Computed values

| Compound | Space group | Case | Method | Remark | Result |
|---|---|---|---|---|---|
| zincblende AlP | No. 216 | S atom occupying a P lattice site, charge state +1, free-carrier scattering neglected | r2SCAN + T-matrix and Boltzmann transport | this method missed its lab check on dopants that give free carriers; the defect's scattering is probably a little low | defect concentration for a 10% reduction in lattice thermal conductivity at room temperature 1.5e+20 per cm³ |
| one In atom on free-standing graphene with a single C vacancy, at 6% biaxial tension | - | where it lands | r2SCAN+rVV10 | - | net Bader charge of In 1.19 e; site-projected moment of In (Hirshfeld scheme) 0.14 μ_B; total magnetization 1 μ_B; shortest In-C distance 2.03 Å |
| dissociation of SiOI⁻ into SiI and O⁻ in the gas phase | - | - | ωB97M-V//ωB97X-D3(BJ) | not checked against measurements | dissociation energy at 0 K 7.57 eV |
| 4H-SiC | - | C monovacancy next to a C monovacancy, hk configuration on C sites, total magnetic moment 1 μ_B for q = +3 and 0 μ_B for q = +2 | DD-r2SCAN | the pair isn't bound at some charges | charge-state transition level (3+/2+) referenced to the VBM 0.64 eV; charge-state transition level (3+/2+) under the CBM 2.87 eV |